Simulation summary

PBEsol predicts that a slab cut parallel to the (100) plane of ordered Zr0.5Ti0.5Si (about 10 Å thick (on the ordered crystal's own axes), with Hf for the outermost Zr) has a workfunction of 3.8 eV.

PBEsol predicts that a slab cut parallel to the (100) plane of ordered W0.5Mo0.5 (about 8 Å thick, with Ta for the outermost Mo) has a workfunction of 4.1 eV.

PBEsol predicts that the (100) surface of Ga3NSb2 (space group I-4m2) (7.8 Å film) has a workfunction of 4.3 eV.

PBEsol predicts that the (110) surface of CrB4 (space group Immm) (9.7 Å film) has a workfunction of 5.3 eV.

PBEsol predicts that an atomically thin sheet of S1 Se2 Sn4 Te5 (remark: doubtful) has a workfunction of 5.1 eV.

PBEsol predicts that the (110) face of L10 FeNi (3.5 Å film) has a workfunction of 4.8 eV.

BLYP gives a (001) film of Pb (about 7 Å thick, with Ge for the outermost Pb) a workfunction of 4.0 eV.

PBE gives the (010) surface of ZrTiC2 (space group Pmmn) (4.5 Å film) a workfunction of 3.3 eV.

PBEsol predicts that the (001) face of chromium(II) fluoride (CrF2) (space group P2_1/c) (7.1 Å film) has a workfunction of 4.5 eV.

PBEsol predicts that the (001) face of Pb3 Se1 Te2 (space group Immm) (6.7 Å film) has a workfunction of 4.6 eV.

PBE+rVV10L gives an atomically thin sheet of Mo1 Re1 S2 Te2 (space group Cm) (1 layer) (remark: doubtful) a workfunction of 4.1 eV.

AM05 predicts that the (110) face of Ca1 N1 Sr1 (space group P2/m) (6.3 Å film) has a workfunction of 0.8 eV.

PBE predicts that the (11-20) face of ordered W0.5Mo0.5N (space group P3m1) (7.0 Å film) has a workfunction of 4.1 eV.

PBE gives the (11-20) surface of RuNiSi4 (space group R-3m) (7.7 Å film) a workfunction of 4.8 eV.

r2SCAN predicts that the (11-20) surface of NbMoCN (space group P3m1) (8.8 Å film) has a workfunction of 3.7 eV.

PBEsol gives the (10-10) face of Ag1 Li6 Zn1 (space group R-3m) (6.5 Å film) a workfunction of 2.9 eV.

PBEsol predicts that the (0001) face of Pa1 Pt3 (space group P6_3/mmc) (7.5 Å film) has a workfunction of 4.3 eV.

PBEsol predicts that the (001) surface of CdO (space group Fm-3m) (18.8 Å film) (remark: doubtful) has a workfunction of 4.9 eV.

r2SCAN+D3(BJ) predicts that the (110) face of Ag1 Se1 (space group F-43m) (14.8 Å film) has a workfunction of 6.0 eV.

PBEsol gives the (11-20) surface of TaNbC2 (space group P-6m2) (9.1 Å film) a workfunction of 4.0 eV.

PBE predicts that the (001) face of Co1 Pt1 Si2 (space group P2_1) (14.1 Å film) has a workfunction of 5.1 eV.

PBEsol predicts that the (010) face of O4 Ti1 W1 (space group Cmmm) (13.7 Å film) has a workfunction of 4.8 eV.

PBE gives a substitutional As impurity at the Se site (As_{Se}) in a sheet of Se1 Sn1 Te1 (25% As) (remark: doubtful) a workfunction of 5.0 eV.

r2SCAN gives the (100) face of Hf4 N3 (space group I4/mmm) (9.0 Å film) a workfunction of 2.8 eV.

optB88-vdW gives an atomically thin sheet of As1 Sc1 Se2 Te1 (space group R3m) (3 layers) (remark: doubtful) a workfunction of 6.7 eV.

PBE predicts that a slab cut parallel to the (111) plane of titanium (Ti) (about 14 Å thick, with Ta for the outermost Ti) has a workfunction of 5.0 eV.

PBEsol predicts that the (010) face of Pd1 Si2 Ti1 (space group Pmc2_1) (9.5 Å film) has a workfunction of 4.7 eV.

PBEsol predicts that the (010) surface of PtPdSi2 (space group Pmn21) (11.1 Å film) has a workfunction of 4.9 eV.

PBEsol predicts that the (110) surface of ScInN2 (space group P4/mmm) (6.8 Å film) has a workfunction of 3.9 eV.

PBEsol predicts that the (10-10) face of δ-Ni2Al3 (3.5 Å film) has a workfunction of 4.4 eV.

r2SCAN predicts that the (001) face of ruthenium arsenide (RuAs) (space group Pnma) (12.7 Å film) has a workfunction of 5.0 eV.

PBEsol predicts that the (11-20) surface of Ru2Ni (space group P-3m1) (5.3 Å film) has a workfunction of 4.6 eV.